Calculated properties

According to DFT (r2SCAN), interstitially incorporated Ta in amorphous NbN (relaxed from the largest voids, mean over sites) (remark: a learned potential made the glass) has a Bader charge of Ta (at rest) of 1.53 e, a Bader volume of Ta (at rest) of 13.1 Å³, a magnetic moment of Ta (at rest) of 0 μB and a distance from Ta to its nearest atom (at rest) of 2.05 Å.